DFT results

| Formula | Symmetry | Functional | Formation energy [eV atom⁻¹] |
|---|---|---|---|
| Mg3YScCo2 | C2/m | r2SCAN+rVV10 | 0.0 |
| Zn2Hg3Se2Te3 | Cm | DFT-r2SCAN | -0.4 |